Calculated properties

half-Heusler TiPtGe (F-43m), Au_Ti defect, substitution level 1/8
functional: MACE-MPA-0 (machine-learned potential)
substitution energy E_sub: 3.03 eV

Nb3Te4 (P63/m), Mo substituting for Nb, 1 in 12
functional: HSE06
substitution energy E_sub: 0.84 eV

La2InGe2 (P4/mbm), Ga_In defect, substitution level 1/6
functional: PBEsol
substitution energy E_sub: 0.21 eV

CuInTe2 (Pmn21), Cd_Cu defect, substitution level 1/8
functional: r2SCAN
remark: doubtful
substitution energy E_sub: -0.05 eV

B-Ta2O5, Ir_Ta defect, substitution level 1/8
functional: r2SCAN
substitution energy E_sub: 9.01 eV

LaRu2In2B (P4/mmm), P_B defect, substitution level 1/4
functional: r2SCAN+SOC
substitution energy E_sub: -0.82 eV

La3NiSn (P63/mmc), Pb substituting for Sn, 1 in 6
functional: r2SCAN+SOC
remark: doubtful: it includes the strain energy of another functional's geometry
substitution energy E_sub: 0.11 eV

CsAgC2 (P42/mmc), As_C defect, substitution level 1/16
functional: HSE06
remark: doubtful: it includes the strain energy of another functional's geometry
substitution energy E_sub: 1.79 eV

stannite Cu2HgSiTe4 (I-42m), Sn substituting for Te, 1 in 16
functional: PET-OMat-S (machine-learned potential)
substitution energy E_sub: 1.09 eV

La5As4S (Fmmm), Bi_As defect (site 1 of 2), substitution level 1/12
functional: PET-OMat-S (machine-learned potential)
substitution energy E_sub: 1.62 eV

AlB2-type ScB2 (P6/mmm), Sb substituting for Sc, 1 in 8
functional: PBEsol
substitution energy E_sub: 5.12 eV

Be2Nb3 (P4/mbm), Mn substituting for Nb (12-fold site), 1 in 18
functional: r2SCAN
substitution energy E_sub: 0.55 eV

Rb2VCl5Br (I4mm), Ta_V defect, substitution level 1/4
functional: r2SCAN
remark: doubtful: the run may have ended in a false, metastable or unconverged electronic or spin state
substitution energy E_sub: -2.23 eV

powellite (CaMoO4), Ta_Mo defect, substitution level 1/8
functional: HSE06
remark: doubtful: it includes the strain energy of another functional's geometry
substitution energy E_sub: 0.41 eV

LaRhP (I41md), Y substituting for La, 1 in 10
functional: BEEF-vdW
remark: doubtful: it includes the strain energy of another functional's geometry
substitution energy E_sub: 0.19 eV

ZrSe3 (P21/m), Ru_Zr defect, substitution level 1/8
functional: r2SCAN+rVV10
substitution energy E_sub: 5.17 eV